Calculated properties

Calculations on trigonal CsRbBe2V2O8 (P-3m1) with r2SCAN+rVV10 yield a net moment of 0.00 μB/atom.

Calculations on orthorhombic Zr3Ge (Cmcm) with r²SCAN (remark: the magnetic order is undecided) yield a net moment of 0.05 μB/atom.

With r2SCAN+U, we obtain for orthorhombic Ca2NiO2(AsO4) (Cmc21) a net moment of 0.00 μB/atom.

With PBEsol, we obtain for tetragonal RbLuAgTe4 (P4/nmm) a net moment of 0.00 μB/atom.

Calculations on hexagonal RbErZnO3 (P63/mmc) with r²SCAN (remark: 4f moments left out) yield a net moment of 0.00 μB/atom.

With PBE, we obtain for Mg3Nb6O11 (P-3m1) a net moment of 0.00 μB/atom.

Calculations on orthorhombic Te2SO7 (Pmn21) with r²SCAN yield a net moment of 0.00 μB/atom.

With r2SCAN+U, we obtain for tetragonal NaMnCl3 (I-4) a net moment of 0.00 μB/atom.

Calculations on monoclinic Au3RhCl6 (C2/m) with r2SCAN+rVV10 yield a net moment of 0.00 μB/atom.

With r2SCAN+U, we obtain for trigonal NaCdMoF6 (P-31c) (remark: the magnetic order is undecided) a net moment of 0.00 μB/atom.

With r²SCAN, we obtain for ZrMnSi (Pnma) a net moment of 0.00 μB/atom.

With r²SCAN, we obtain for tetragonal Zn2ScF7 (I4/mmm) a net moment of 0.00 μB/atom.

Calculations on orthorhombic Cs2RbHgF5 (Amm2) with r²SCAN yield a net moment of 0.00 μB/atom.

With r2SCAN+U, we obtain for orthorhombic Mn2VO4 (Imma) a net moment of 0.00 μB/atom.

With PBE, we obtain for ZrAs (P63/mmc) a net moment of 0.00 μB/atom.

Calculations on NaScS2 (R-3m) with r2SCANh yield a net moment of 0.00 μB/atom.

Calculations on monoclinic TaWTe4 (C2/m) with r2SCAN+rVV10 yield a net moment of 0.00 μB/atom.

Calculations on trigonal Cs2NiSb2 (P3121) with r²SCAN yield a net moment of 0.00 μB/atom.

Calculations on Pb3NbS6 (P-31c) with r²SCAN yield a net moment of 0.00 μB/atom.

With PBE, we obtain for rhombohedral BaCaSe2 (R-3m) a net moment of 0.00 μB/atom.

With r2SCAN+rVV10, we obtain for rhombohedral IrTeBr (R3m) a net moment of 0.00 μB/atom.

With r²SCAN, we obtain for monoclinic CuTaF8 (C2/m) (remark: the magnetic order is undecided) a net moment of 0.20 μB/atom.

With PBE, we obtain for Ti4Nb3Ga (R-3m) a net moment of 0.00 μB/atom.

Calculations on monoclinic Li4Fe3O7 (C2/m) with r2SCAN+U yield a net moment of 0.86 μB/atom.

Calculations on monoclinic PCl4 (P21) with r2SCAN+rVV10 yield a net moment of 0.00 μB/atom.

With r²SCAN, we obtain for PbMo6Se6S2 (P-1) a net moment of 0.00 μB/atom.

With r²SCAN, we obtain for GdTaGe (P4/nmm) a net moment of 2.57 μB/atom.

Calculations on tetragonal CeBe4N4 (I4/m) with PBE yield a net moment of 0.00 μB/atom.

With r²SCAN, we obtain for HfNi3H4 (Pmc21) a net moment of 0.00 μB/atom.

Calculations on monoclinic AcGeO2N (P21) with r²SCAN yield a net moment of 0.00 μB/atom.

With PBE, we obtain for SrCrAs2 (P21/m) a net moment of 0.00 μB/atom.

Calculations on CsCl-type LiHg with PBE yield a net moment of 0.00 μB/atom.